DFT results

crystal, case, method, remark, "surface segregation energy from a substitutional site in bulk Ta, solute left at its as-cleaved site (negative if bound) [eV]"
Si at the Ta Σ3 (111) symmetric tilt GB with [1-10] tilt axis (bcc), Γ = 1/0.76 atoms/nm², DFT (r2SCAN), not checked against measurements; the host has moments that may be an artifact, -1.44